Simulation summary

r2SCAN + Boltzmann transport with a constant mean free path gives YMg2Cu9 (space group P63/mmc) (r2SCAN structure) (remark: this method missed its lab check; the bands' parts of the mean Hall coefficient nearly cancel, so unequal scattering could change even its sign; so anisotropic that a polycrystal's value can lie far from the mean) a 1/(e·abs(mean R$_H$)) at 295 K of 8.13 ×10²² cm⁻³ and a Hall mobility at 295 K normalized to a 1 nm mean free path of 0.585 cm2/V·s.